First-principles data

According to r2SCAN, CoMn₃Nb₂ (P6₃/mmc, #194) has a bulk elastic modulus of 147 GPa.